{"compound": "SiHCl3 adsorbed on Si-terminated Mo3Si(110) precovered with 3.7 N(CH3)2 per nm²", "system": "1.35 nm² cell", "method": "r2SCAN+rVV10//rev-vdW-DF2", "remark": "the same calculation in rev-vdW-DF2 missed its lab check on clean surfaces; the search may have missed a lower arrangement of the layer; it binds differently on the clean surface", "change in adsorbate binding energy from the clean surface (positive = weakened, negative = strengthened) [eV]": 0.14}
{"compound": "Mo(acac)3 on Mo(110) with 11.4 preadsorbed Si atoms per nm²", "system": "1.75 nm² cell, acac: acetylacetonate", "method": "RPBE//rev-vdW-DF2", "remark": "the same calculation in rev-vdW-DF2 missed its lab check on clean surfaces; it binds differently on the clean surface", "change in adsorbate binding energy from the clean surface (positive = weakened, negative = strengthened) [eV]": 2.99}